First-principles data

Within DFT-PBEsol, a (010)-oriented orthorhombic YCuO3 surface (space group Pbcm, No. 57) (12.1 Å thin film) is found to have a surface energy σ of 1.13 J/m^2.

Within DFT-HSE06, orthorhombic NdPdPb2 (space group Cmcm, No. 63) is found to have a mean density of states in a window of roughly ±0.4 eV centred on EF of 0.495 states/eV per atom, an electron spin polarization in an energy window around EF of 28.71 % and a maximum local spin moment of 3.130 μ_B.